According to DFT-HSE06, In5Ga3P4As4 (space group Cm) (+1% biaxial strain in the (010) plane) has a maximum distance from Ga to its first-shell neighbors of 2.518 Å and a strain component in the direction normal to (010) of -0.701 %.

At the DFT-PBEsol level, RbNaZnSe2 (space group C2/c, no. 15) shows an average electron effective mass of 0.20 mₑ.

According to DFT-r2SCAN, YbMn2Ga2 (space group I4/mmm, no. 139) (remark: not the ground state; doubtful) has a formation energy from the elements of -0.36 eV per atom.

At the DFT-PBEsol level, ordered Ge0.5Si3.5C (space group Imm2, no. 44) (at 3 gigapascals) shows a unit-cell parameter a of 2.957 Å, a cell parameter along the b axis of 20.29 Å, a lattice parameter c of 4.677 Å, a density of 3.471 g/cm3, an avg. NN distance rNN of 2.083 Å and a shortest C–X distance (X in the first shell) of 1.851 Å.

According to DFT-HSE06, CdZn2STe2 (space group C222, no. 21) (biaxial ε∥ = -1%, (001) plane) has a calculated Eg (direct) of 0.799 eV, a strain energy Es of 1.343 meV atom⁻¹ and an average in-plane stress (σxx + σyy)/2 (tensile > 0) of -0.877 GPa.

According to SOGGA, CaCuAuSn2 (space group P-1) (remark: doubtful: it includes the strain energy of another functional's geometry) has an energy difference ΔE with respect to the P2/c ordered configuration of -2.304 meV atom⁻¹.

At the DFT-r2SCAN level, La2Hf2O5Se2 (space group I4/mmm, no. 139) shows a volume per atom of 18.4 Å^3/atom.

At the DFT-HSE06 level, Ga7P2As3Sb2 (space group Cm, no. 8) (at 1 gigapascals) shows a calculated Eg of 1.01 eV.